PBEsol predicts that Ba2Cd6BiSb (Amm2, no. 38) has a near-Fermi-level density of states (DOS, window half-width ≈ 0.2 eV) of 0.227 states/eV per atom, a shear modulus (VRH average) of 18.25 GPa, a modulus of elasticity (Hill average) of 47.82 GPa, a Hill-averaged Poisson ratio of 0.310, a speed of sound (longitudinal, polycrystalline) of 2.984 km/s and a transverse acoustic velocity v_T in polycrystalline form of 1.566 km/s.